r2SCAN-D4//ωB97X-D3(BJ) run on the gas-phase dissociative ionization e⁻ + IrH2Cl → IrHCl + H⁺ + 2 e⁻ (remark: not checked against measurements) finished: thermochemical threshold at 0 K = 16.79 eV
LAK on r2SCAN geometries run on amorphous InGaZnO4 with a low mass density of 5.53 g cm⁻³, O atom (bonded to 1 In, 1 Ga and 2 Zn; 2.59 Å from the defect) at an O vacancy holding one H (charge -1; as H on metal; the missing O was bonded to 2 In, 1 Ga and 1 Zn; nearest metals Zn at 1.9 Å, Ga at 2.0 Å, In at 2.6 Å, In at 2.8 Å and Ga at 3.2 Å) (remark: such values missed their lab check; a learned potential made the glass; metals trap two of the electrons, and in HSE06 such forms are almost never as stable as charge +1; the sign means little, as η is near 1) finished: nuclear quadrupole coupling constant C_Q of ¹⁷O = 3.11 MHz